Simulation summary

Compound	Symmetry	System	Theory	Remark	Effective mass of electrons [m0]
wurtzite MgS	P63mc	-	r2SCAN+rVV10, without spin-orbit coupling, over all directions	-	0.28
Mg2SnGeN4	Pmn21	-	r2SCAN	-	0.21
K2Nb3F9	C2/m	-	r2SCAN+rVV10, without spin-orbit coupling, over all directions	or more	50.00
Cd2ZnS3	Cmc2_1	-	r2SCAN+rVV10, without spin-orbit coupling, over all directions	-	0.18
Ho3ScO6	Ia-3	-	HSE06 with spin-orbit coupling where it matters, over all directions	without spin-orbit coupling	0.61
gahnite (ZnAl2O4)	-	-	HSE06 with spin-orbit coupling where it matters, over all directions	-	0.38
Sn2P2Se6	P2_1/c	-	r2SCAN+rVV10, without spin-orbit coupling, over all directions	-	0.58
SrSb2O4	C2/m	carriers: electrons	HSE06 with spin-orbit coupling where it matters, over all directions	-	1.17